crystal  system  method  Bader charge of the reacting Sr atom at the transition state [e]  Bader charge of the reacting O atom at the transition state [e]  Bader charge of the reacting C atom at the transition state [e]  Bader charge of the reacting Cl atom at the transition state [e]
bare (001) face of tetragonal-phase SrTiO3, terminated by a SrO plane  etch step CH3Cl(g) → CH3 (on 1 O and 1 Sr) + Cl (on 2 Sr) (CH3Cl breaking its C-Cl bond), cell area 1.21 nm²  r2SCAN+rVV10  1.60  -1.28  0.14  -0.57